DFT results

| crystal | symmetry | system | functional | result |
|---|---|---|---|---|
| tetragonal W2RuPt | I4/mmm | - | PBEsol+DMFT | maximum PM-phase persistent d-shell moment 0.071 Bohr magnetons; maximum short-time (τ = 0) d-shell moment 1.503 Bohr magnetons; quasiparticle mass renormalisation 1.040 |
| tetragonal Y2PdAg | P4/mmm | biaxially strained by +2% in the (110) plane | PBEsol+DMFT | maximum PM-phase persistent d-shell moment 0.010 Bohr magnetons; maximum short-time (τ = 0) d-shell moment 0.745 Bohr magnetons; quasiparticle mass renormalisation 1.004 |
| Mn2C | I4/mcm | - | PBEsol+DMFT | maximum PM-phase persistent d-shell moment 1.054 Bohr magnetons; maximum short-time (τ = 0) d-shell moment 2.270 Bohr magnetons; quasiparticle mass renormalisation 2.344 |
| orthorhombic FeB2 | Pnma | - | PBEsol+DMFT | maximum PM-phase persistent d-shell moment 0.000 Bohr magnetons; maximum short-time (τ = 0) d-shell moment 1.649 Bohr magnetons |
| Ti2AgAl3 | Cmmm | - | PBEsol+DMFT | maximum PM-phase persistent d-shell moment 0.237 Bohr magnetons; maximum short-time (τ = 0) d-shell moment 1.663 Bohr magnetons; quasiparticle mass renormalisation 1.237 |
| monoclinic Nb2H | C2/m | - | PBEsol+DMFT | maximum PM-phase persistent d-shell moment 0.051 Bohr magnetons; maximum short-time (τ = 0) d-shell moment 1.719 Bohr magnetons; quasiparticle mass renormalisation 1.109 |
| cubic W2MoCr | Fm-3m | - | PBEsol+DMFT | maximum PM-phase persistent d-shell moment 0.169 Bohr magnetons; maximum short-time (τ = 0) d-shell moment 1.899 Bohr magnetons; quasiparticle mass renormalisation 1.142 |
| monoclinic PtNiAl2 | Cm | - | PBEsol+DMFT | maximum PM-phase persistent d-shell moment 0.035 Bohr magnetons; maximum short-time (τ = 0) d-shell moment 0.946 Bohr magnetons; quasiparticle mass renormalisation 1.080 |
| hexagonal PtNi5 | P-6m2 | - | PBEsol+DMFT | maximum PM-phase persistent d-shell moment 0.428 Bohr magnetons; maximum short-time (τ = 0) d-shell moment 1.050 Bohr magnetons; quasiparticle mass renormalisation 2.437 |
| orthorhombic HfV3CN3 | Amm2 | - | PBEsol+DMFT | maximum PM-phase persistent d-shell moment 0.310 Bohr magnetons; maximum short-time (τ = 0) d-shell moment 1.774 Bohr magnetons; quasiparticle mass renormalisation 1.430 |
| hexagonal Ti6HfAl | P-6m2 | biaxially strained by -0.5% in the (0001) plane | PBEsol+DMFT | maximum PM-phase persistent d-shell moment 0.151 Bohr magnetons; maximum short-time (τ = 0) d-shell moment 1.673 Bohr magnetons; quasiparticle mass renormalisation 1.198 |
| tetragonal CoPt2Pd | P4/mmm | - | PBEsol+DMFT | maximum PM-phase persistent d-shell moment 1.457 Bohr magnetons; maximum short-time (τ = 0) d-shell moment 1.864 Bohr magnetons; quasiparticle mass renormalisation 2.432 |